Task: estimate the collision-limit rate theory on ωB97M-V//ωB97X-D3(BJ) result for the gas-phase proton-transfer reaction ZrF4 + H2O2 → Zr(OOH)F3 + HF (remark: this method missed its lab check on rates; no saddle was found, and the real rate may be far lower).
Answer: log10 of an upper bound on the rate constant in cm³ molecule⁻¹ s⁻¹ (100 °C, high-pressure limit) -13.4, log10 of an upper bound on the rate constant in cm³ molecule⁻¹ s⁻¹ (200 °C, high-pressure limit) -12.6, log10 of an upper bound on the rate constant in cm³ molecule⁻¹ s⁻¹ (300 °C, high-pressure limit) -12.0 and log10 of an upper bound on the rate constant in cm³ molecule⁻¹ s⁻¹ (400 °C, high-pressure limit) -11.5

Task: estimate the optB88-vdW on rev-vdW-DF2 geometries result for an ordered monolayer of the amine C18H39N (R-NH2 → RNH2*, R = octadecyl) on bare CoSi2(111), ending in a Si-Co-Si trilayer (Γ = 4.1 molecules nm⁻², 2/cell) (remark: this kind of calculation missed its lab check; such changes were mostly too negative; noisy by about 0.05 eV; not every molecule is bonded to the surface).
Answer: change in work function on coating -2.42 eV

Q: What does rev-vdW-DF2 give for AlH3–N(CH3)3 bond cleavage in adsorbed AlH3(N(CH3)3) on Ir(111) precovered by 6.8 Cl/nm², giving AlH3* + N(CH3)3* (cell cross-section 1.03 nm^2) (remark: this method missed its lab check on clean surfaces' barriers; only an estimate, as no saddle converged)?
A: The energy of the transition state relative to the gas-phase reactant is -2.80 eV.

Task: estimate the DD-PBE0 on HSE06 geometries result for a substitutional Mn impurity at the Ga site paired with a substitutional Al impurity at the Ga site in GaN (gallium nitride) (charge -1, spin 5/2, about C1 symmetry, nucleus: Ga with 4 N at 1.90 to 1.96 Å, 3.2 Å from the atom with the most spin, mean of 2 alike) (remark: the isotropic part lacks core polarization).
Answer: isotropic ⁶⁹Ga hyperfine coupling a 9.27 MHz and axial ⁶⁹Ga hyperfine coupling b (A∥ = a + 2b) 0.56 MHz